Computed values

According to DFT-PBEsol, Ti2Si3C5 [P3m1, no. 156] has an elastic constant C33 of 358.4 GPa, an elastic constant C44 of 55.46 GPa, a Poisson's ratio (Hill average) of 0.302, a longitudinal speed of sound in a polycrystal of 9.481 km/s, a transverse speed of sound in a polycrystal of 5.049 km/s and an elastic Debye temperature of 748.1 K.
According to DFT (LDA), Sc2VZnN [P4/mmm] has a density of states within about 0.2 eV of the Fermi level of 0.654 states/eV per atom, a spin polarisation near the Fermi level of -7.22 % and a largest spin moment on one atom of 0.924 μB.
According to PET-OMAD-S (machine-learned potential), CaTlSbCl6 [P312] has a formation energy of -1.4 eV per atom.
According to r2SCAN+D3(BJ), SrLiBi [I41md] has a formation energy of -0.9 eV per atom.
At the HSE12s level, SrPd2SiAs [I4mm, no. 107] shows a computed band gap of 0.0 eV.
According to SevenNet-l3i5 (machine-learned potential), RbCO3 [R-3c, no. 167] (in the unit cell of CsCO3) (remark: without LO-TO splitting) has a highest zone-center phonon of 1398 cm⁻¹.
At the SevenNet-0+D3(BJ) (machine-learned potential) level, GaBNAs [P-6m2, no. 187] (remark: doubtful: it relaxed to a cell whose proportions differ from the given one's by over 8%) shows a shear modulus (Hill average) of 26.95 GPa, a Young's modulus (Hill average) of 72.35 GPa, an elastic constant C11 of 301.1 GPa, an elastic constant C12 of 162.1 GPa, an elastic constant C13 of 24.39 GPa and an elastic constant C33 of 35.95 GPa.
At the rev-vdW-DF2 level, PdNb2S4Se2 [C2/m, no. 12] shows a formation energy of -0.9 eV per atom.